First-principles data

- Ir-Ni-Co-Al compound Ir2NiCoAl4 (Cmmm, #65): vdW-DF2 cell volume per atom 14 Å^3/atom
- Be3HgS3Se (R3m): PET-MAD-S 1.6+D3(BJ) (machine-learned potential) cell volume per atom 17 Å^3/atom
- Au2KPSe4 (I222, #23), under 1.5 GPa pressure: HSE06 cell volume per atom 27 Å^3/atom
- scandium gallium aluminum phosphide (Sc2GaAl3P6) (P31m, #157): PBEsol cell volume per atom 22 Å^3/atom
- ordered In0.5Ga0.5N (R-3m, #166), under 6 GPa pressure: vdW-DF-C09 cell volume per atom 11 Å^3/atom
- ScInW2N6 (Pm): HSE06 cell volume per atom 14 Å^3/atom
- Sr-Zn-Al-In compound Sr2ZnAlIn2 (P1, #1): PBEsol cell volume per atom 26 Å^3/atom
- La3N2Se (C2/m, #12): PBEsol cell volume per atom 21 Å^3/atom
- Ni2AuCu3 (P4/mmm): PBEsol cell volume per atom 12 Å^3/atom
- B3 magnesium selenide, (111) biaxial strain, ε = +1.2%: MACE-MPA-0 (machine-learned potential) cell volume per atom 27 Å^3/atom
- LiNaO4SiSr (I-4, #82), (001) biaxial strain, ε = -1%: CHGNet 0.3.0+D3(BJ) (machine-learned potential) cell volume per atom 12 Å^3/atom
- AlBGa3P5 (R3m, #160): r2SCANh cell volume per atom 19 Å^3/atom